With WC, we obtain for FrCsAgInCl6 [No. 216] (remark: doubtful: it includes the strain energy of another functional's geometry) an E_mix (ref. Fr2AgInCl6 and Cs2AgInCl6, both Fm-3m) of 0.151 meV atom⁻¹.